DFT results

| Compound | Symmetry | Theory | Result |
|---|---|---|---|
| NpRu2Si2 | #139 | r2SCAN | NN Ru–Si separation 2.38 Å; NN Np–Ru separation 3.19 Å |
| C12H7F4I2NO | #2 | r2SCAN+rVV10 | NN C–H separation 1.08 Å; NN O–N separation 1.31 Å; NN C–F separation 1.33 Å; nearest-neighbour C–C distance 1.38 Å; NN C–I separation 2.10 Å |
| Rb2Bi2Ga2O7 | #164 | r2SCAN | NN Ga–O separation 1.81 Å; NN Bi–O separation 2.06 Å; NN Rb–O separation 3.04 Å |
| ZnInF6 | #148 | r2SCAN | NN Zn–F separation 1.93 Å; NN In–F separation 2.08 Å |
| Fr2YCuBr6 | Fm-3m | r2SCAN+rVV10 | NN Cu–Br separation 2.67 Å; NN Y–Br separation 2.79 Å; NN Fr–Br separation 3.86 Å |
| Ta4C2AsP | P-6m2 | r2SCAN | NN Ta–C separation 2.21 Å; NN Ta–P separation 2.57 Å; NN Ta–As separation 2.66 Å |
| Fr2LiScF6 | #225 | r2SCAN | NN Sc–F separation 2.05 Å; NN Li–F separation 2.36 Å; NN Fr–F separation 3.12 Å |
| Ca4HgCdPb2 | #166 | r2SCAN | NN Ca–Hg separation 3.30 Å; NN Ca–Pb separation 3.32 Å; NN Ca–Cd separation 3.35 Å |